Calculated properties

AgCu8 in P-31m, #162 was studied in DFT-PBEsol (remark: doubtful: the k-mesh, or the interpolation on it, may be too coarse), where its density of states within about 0.2 eV of the Fermi energy equals 0.265 states/eV per atom.